Calculated properties

We ran HISS on Hf3Mn2In (space group Cmmm) (in the Hf3Ti2In lattice) and found that its net magnetic moment μ is 1.1 Bohr magnetons per atom.
We ran EV93 on ZrSiC2 (space group P6_3mc) and found that its electron effective mass m* is 0.25 m0.
We ran r²SCAN on Ba2ZnAu (space group P3m1) and found that its electron-phonon resistivity at 300 K is 114 micro-ohm cm.
When Ti2Se (space group P6_3/mmc) (in the Ti2Te lattice) is calculated with HSE (remark: without LO-TO splitting), the highest optical phonon frequency at Γ is 278 1/cm.
When ordered Ba0.25Sr0.75O (space group Pm-3m) (+2% biaxial strain parallel to (001), zero out-of-plane strain) is calculated with HISS, the calculated minimum direct band gap is 4.538 eV, the strain energy per atom is 9.385 meV per atom and the mean in-plane stress σ_∥ (positive = tensile) is 3.924 GPa.
When ordered Mg0.25Hg0.75Te (space group R3m) is calculated with r²SCAN (remark: doubtful: two programs disagree under PBEsol), the c-axis length is 45.18 angstrom.
We ran N12 on Sc3Hf2ZrIr6 (space group C2/m) (remark: doubtful: it includes the strain energy of another functional's geometry) and found that its formation enthalpy is -0.9 eV/atom.
When ZnMoN2 (space group P6_3/mmc) (+1% biaxial strain parallel to (0001), zero out-of-plane strain) is calculated with GLLB-SC, the calculated E_gap is 0.5 eV.
When WSe3 (space group Im-3) (-2% biaxial strain in the (001) plane) is calculated with GFN1-xTB (tight binding), the strain energy per atom is 12.59 meV per atom and the mean in-plane stress σ_∥ (positive = tensile) is -4.946 GPa.
We ran HSE on ordered CoPSe0.75S0.25 (space group R3) (remark: doubtful) and found that its harmonic mean of the directional hole effective masses is 0.316 m0.
We ran DD-r2SCANH on Ca2LaTaO6 (space group C2/m) and found that its calculated E_gap is 6.0 eV.
We ran GGA-PBEsol on YIr2Sn (space group I4/mmm) and found that its density of states within about 0.2 eV of the Fermi energy is 0.237 states/eV per atom, its avg. Fermi velocity v_F is 8.475 10⁵ m/s, its isotropic shear modulus μ (Hill approximation) is 76.50 GPa, its polycrystalline Young's modulus (Hill) is 200.6 GPa, its elastic modulus C11 is 245.8 GPa and its elastic modulus C12 is 147.5 GPa.
When Si7C (space group P-4m2) is calculated with GGA-PBEsol, the average volume per atom is 17 Å3/atom.
When Al5N2P2Sb (space group R3m) (+2.25% axial strain in the [11-20] direction) is calculated with r²SCAN, the lattice parameter a is 3.595 angstrom, the c-axis length is 46.23 angstrom, the density is 3.287 g/cm³, the average nearest-neighbor distance is 2.111 angstrom, the shortest center-to-vertex distance in the Al coordination polyhedron is 1.859 angstrom and the maximum distance from Al to its first-shell neighbors is 2.356 angstrom.
We ran LDA on SnIn4Te7 (space group P-3m1) and found that its average volume per atom is 29 Å3/atom.
We ran r²SCAN on CsMgZn3Sb3 (space group Pmm2) (on the lattice of CsMgZn3As3) (remark: without LO-TO splitting) and found that its highest optical phonon frequency at Γ is 305 1/cm.
We ran rVV10 on NbSn2S2Se4 (space group P3m1) and found that its formation enthalpy is -0.5 eV/atom.
We ran OFR2 on PbGe4 (space group R3m) (on the lattice of SnGe4) and found that its density of states within about 0.2 eV of the Fermi energy is 0.090 states/eV per atom.
We ran r²SCAN on Mg3Zn4S5Se2 (space group R3m) and found that its formation enthalpy is -1.2 eV/atom.
When CuCrO2 (space group Cmcm) (+1.5% axial strain in the [100] direction) is calculated with PBEsol+DMFT, the largest long-lived d-shell local moment in the paramagnetic state is 2.894 μB and the largest instantaneous d-shell moment m_inst is 3.043 μB.
We ran GGA-PBEsol on ordered LiMg0.5Zn0.5N (space group R3m) (remark: without LO-TO splitting) and found that its highest optical phonon frequency at Γ is 551 1/cm.
When NaRbSeO4 (space group I-4) is calculated with DD-r2SCANH, the calculated E_gap is 9.1 eV.
We ran HSE on PdAgO2 (space group Pmmm) (+2% biaxial strain parallel to (001), zero out-of-plane strain) and found that its lowest optical phonon frequency at Γ (imaginary shown as negative) is 122.5 1/cm.
We ran r2SCAN+SOC on SrPtGe3 (space group I4mm) (+3.6% axial strain in the [001] direction) and found that its average volume per atom is 21 Å3/atom.